Calculated properties

transition-state theory on ωB97M(2)//PBE0-D3(BJ) predicts that the gas-phase reaction Al(NiPr2)3 → Al(NHiPr)(NiPr2)2 + propene (remark: not checked against measurements) has a log10 of the high-pressure-limit rate constant in s⁻¹ at 200 °C of -17.3, a log10 of the high-pressure-limit rate constant in s⁻¹ at 300 °C of -12.0 and a log10 of the high-pressure-limit rate constant in s⁻¹ at 400 °C of -8.3.

harmonic transition-state theory on RPBE//rev-vdW-DF2 predicts that the surface reaction Ir(cyclo[C(CHCH3)CHCHCHCH])(cod)(ads) → Ir(cod)(ads) + cyclo[C(CHCH3)CHCHCHCH](ads) on Ir(211) (cod: 1,5-cyclooctadiene) (remark: the barrier may be far too high, as the path may not begin at the reactant's lowest pose) has a 200 °C forward rate constant, log10(k/s⁻¹) of 4.7, a 300 °C forward rate constant, log10(k/s⁻¹) of 6.1, a 400 °C forward rate constant, log10(k/s⁻¹) of 7.0 and a 300 °C reverse rate constant per site at unit coverages, log10(k/s⁻¹) of -7.9.

PBEsol + Landauer transport predicts that substitutional Cu on the Al site of the Σ9(221)[1-10] symmetric tilt grain boundary in CsCl-type RuAl (1.25 solute atoms per nm²) (remark: the same calculation in r2SCAN missed its lab check on pure metals' clean boundaries; may not be converged) has a change in specific resistance relative to the clean grain boundary of 0.086 fΩ m², a specific resistance of 0.905 fΩ m², a mean electron reflection probability of 55.5 % and a ballistic Landauer conductance per unit area of 0.6133 ×10¹⁵ S/m².

r2SCAN meta-GGA gives B at the Σ9 symmetric tilt grain boundary with [1-10] tilt axis and (221) habit plane in fcc Rh (one solute atom per 0.87 nm²) (remark: not checked against measurements; the host has moments that may be an artifact) a ΔEFS, interstitial solute from bulk Rh to the cleaved surface, solute not relocated after cleavage (negative if bound) of -0.62 eV.

rev-vdW-DF2//r2SCAN+rVV10 predicts that the reaction Ru(tmm)(CO)3 → Ru(tmm)(CO)2* + CO* (Ru(tmm)(CO)3 = tricarbonyl(trimethylenemethane)ruthenium) at a full inhibitor layer of butylphosphonic acid (bound by BuPO3H2 → PC4H10O3* + ½ H2; 5.9 per nm²), less one molecule per cell, on pristine Mo(110) (1.54 nm² cell) (remark: not checked against measurements; a structure isn't fully relaxed; from a constrained structure, not a true saddle; the inhibitors move aside, over an unknown barrier; the reference layer relaxed to a lower form) has an ETS relative to the separated reactants of 6.99 eV, an energy barrier with respect to the adsorbed state of 7.33 eV and an increase in TS energy caused by the inhibitor, relative to the uninhibited surface, each at its best site of 11.75 eV.

ωB97M-V//ωB97X-D3(BJ) gives gaseous Fe(CO)2(OH2) (name: aquadicarbonyliron) (remark: not checked against measurements; spin-contaminated; a ground state's spin is unsure) an electron affinity (adiabatic, anion in loosely held pieces) of 0.66 eV.

HSE06-D3(BJ)//r2SCAN+rVV10 predicts that the reaction HfCl4 → HfCl3* + Cl* on non-crystalline Ta2O5 with 4.7 surface OH groups per square nanometer (1.27 nm² cell) (remark: r2SCAN+rVV10 missed its lab check on barriers; an unconfirmed saddle; one patch of a glass that a learned potential made; the slab has a lower form) has an energy barrier with respect to the adsorbed state of 0.66 eV and an ETS relative to the separated reactants of -1.68 eV.

ωB97M-V//ωB97X-D3(BJ) gives gaseous SF6 (name: sulfur hexafluoride) (remark: not checked against measurements; unsure, as CCSD(T) disagrees) an ionization energy without geometry relaxation of 15.30 eV.